compound & system & method & remark & result \\
\hline
O on C's site with added H near the SiO$_2$/4H-SiC(11-20) interface & 2.5 Å on the 4H-SiC side of interface 1 & r²SCAN & one site in one model; one charge is only metastable; includes a wider rearrangement of the stack; the same calculation in HSE06 missed its lab check & defect level (+2/+1) above E$_V$ of 4H-SiC -0.52 eV \\
F added to a threefold-coordinated C atom (bonded to three Si) near the 4H-SiC(0001)–Al$_2$O$_3$ interface & 1.0 Å deep in 4H-SiC, interface 2, C-face (000-1) 4H-SiC/Al$_2$O$_3$ & HISS & one site in one model; a metastable level in HSE06; a lower structure may be missing; the passivant doesn't stay bonded at the defect; the defect moves or rebonds away from this site; involves a charge that breaks a bond of the interface's own; the carrier is trapped on other atoms nearby; its depth differs with its charge; the same calculation in HSE06 missed its lab check & defect level (-1/-2) above E$_V$ of 4H-SiC 1.61 eV \\